At the r2SCAN with HSE06 band edges level, a manganese interstitial defect in hafnon (hafnium orthosilicate) (chemical potentials referenced to the elemental phases) (remark: a lower state may be missing; not checked against measurements) shows a formation energy (EF = Eg/2) of 3.07 eV and a favored charge state for the Fermi level at the gap center of 2 e.
At the rev-vdW-DF2 with HSE06 band edges level, gallium-site bismuth in luzonite-type Ga0.75Al0.25As (ordered alloy, chemical potentials referenced to the elemental phases) (remark: not checked against measurements) shows a formation energy (EF = Eg/2) of 2.38 eV and a favored charge state for the Fermi level at the gap center of 0.00 e.
At the rev-vdW-DF2 with HSE06 band edges level, cadmium-site vanadium in cubic cadmium sulphide in F-43m, #216 (chemical potentials referenced to the elemental phases) (remark: not checked against measurements) shows a formation energy (EF = Eg/2) of -0.17 eV and a favored charge state for the Fermi level at the gap center of 1 e.
At the hybrid DFT (HSE06) level, lanthanum-site carbon in rhombohedral perovskite LAO (chemical potentials referenced to the elemental phases) (remark: a hybrid suits this metal reservoir poorly; not checked against measurements) shows a formation energy (EF = Eg/2) of 10.35 eV, a favored charge state for the Fermi level at the gap center of 1 e, a formation energy in the +1 charge state with the Fermi level at the valence band maximum of 7.61 eV, a formation energy in the -1 charge state with the Fermi level at the valence band maximum of 14.16 eV, a formation energy in the -2 charge state with the Fermi level at the valence band maximum of 18.64 eV and a formation energy in the -3 charge state with the Fermi level at the valence band maximum of 23.99 eV.
According to r2SCAN with HSE06 band edges, phosphorus-site sulfur in ordered In0.25Al0.75P in P-43m, #215 (ordered alloy, chemical potentials referenced to the elemental phases) (remark: not checked against measurements) has a formation energy (EF = Eg/2) of -0.60 eV and a favored charge state for the Fermi level at the gap center of 1 e.
At the hybrid DFT (HSE06) level, gallium-site tungsten in ordered Ga0.75Al0.25P in P-43m, #215 (ordered alloy, chemical potentials referenced to the elemental phases) (remark: a hybrid suits this metal reservoir poorly; not checked against measurements) shows a formation energy (EF = Eg/2) of 3.36 eV, a favored charge state for the Fermi level at the gap center of 1 e, a formation energy in the +1 charge state with the Fermi level at the valence band maximum of 2.21 eV, a formation energy in the 0 charge state with the Fermi level at the valence band maximum of 3.38 eV and a formation energy in the -1 charge state with the Fermi level at the valence band maximum of 5.21 eV.
At the hybrid DFT (HSE06) level, As on Pb's site in galena (PbS) in Fm-3m (with the pure elements as reservoirs) (remark: not checked against measurements) shows a formation energy (EF = Eg/2) of 1.40 eV, a favored charge state for the Fermi level at the gap center of 1 e and a formation energy in the +1 charge state with the Fermi level at the valence band maximum of 1.00 eV.
According to r2SCAN with HSE06 band edges, magnesium-site aluminum in ordered Mg0.125Zn0.875Se in F-43m, #216 (ordered alloy, chemical potentials referenced to the elemental phases) (remark: not checked against measurements) has a formation energy (EF = Eg/2) of 0.60 eV and a favored charge state for the Fermi level at the gap center of 1 e.
At the rev-vdW-DF2 with HSE06 band edges level, zinc-site cadmium in sphalerite zinc telluride (chemical potentials referenced to the elemental phases) (remark: not checked against measurements) shows a formation energy (EF = Eg/2) of 0.26 eV and a favored charge state for the Fermi level at the gap center of 0.00 e.
According to r2SCAN with HSE06 band edges, a ruthenium interstitial defect in cubic dysprosia (chemical potentials referenced to the elemental phases) (remark: a lower state may be missing; the guest's 4f shell is frozen; not checked against measurements) has a formation energy (EF = Eg/2) of 3.01 eV and a favored charge state for the Fermi level at the gap center of 2 e.
According to r2SCAN+rVV10 with HSE06 band edges, Pt on Ge's site in Ge4SeS3 in P-1 (an ordered alloy, on the 2i site with 2 S + 1 Se neighbours at a mean 2.48 Å, with the pure elements as reservoirs) (remark: not checked against measurements) has a formation energy (EF = Eg/2) of 0.67 eV and a favored charge state for the Fermi level at the gap center of -2 e.
According to rev-vdW-DF2 with HSE06 band edges, zinc-site rhodium in zinc-blende ZnS (chemical potentials referenced to the elemental phases) (remark: not checked against measurements) has a formation energy (EF = Eg/2) of 2.87 eV and a favored charge state for the Fermi level at the gap center of 0.00 e.
At the rev-vdW-DF2 with HSE06 band edges level, an argon interstitial defect in boron nitride in F-43m, #216 (chemical potentials referenced to the elemental phases) (remark: a lower state may be missing; not checked against measurements) shows a formation energy (EF = Eg/2) of 24.01 eV and a favored charge state for the Fermi level at the gap center of 1 e.
According to rev-vdW-DF2 with HSE06 band edges, aluminum-site platinum in Al7BN8 in Cm, #8 (ordered alloy, 4-fold N-coordinated 4b site, mean host bond length 1.90 Å, pure-element chemical potentials) (remark: not checked against measurements) has a formation energy (EF = Eg/2) of 6.50 eV and a favored charge state for the Fermi level at the gap center of 0.00 e.
At the r2SCAN+rVV10 with HSE06 band edges level, vanadium (V, which isn't a vacancy) on Sb's site in orthorhombic Sb2Se3 in Pnma (on the 4c site with 5 Se neighbours at a mean 2.84 Å, with the pure elements as reservoirs) (remark: not checked against measurements) shows a formation energy (EF = Eg/2) of -0.94 eV and a favored charge state for the Fermi level at the gap center of 0.00 e.
At the r2SCAN+rVV10 with HSE06 band edges level, a tungsten interstitial defect in ordered Mg0.75Cd0.25Te in P-43m, #215 (ordered alloy, chemical potentials referenced to the elemental phases) (remark: a lower state may be missing; not checked against measurements) shows a formation energy (EF = Eg/2) of 5.58 eV and a favored charge state for the Fermi level at the gap center of 2 e.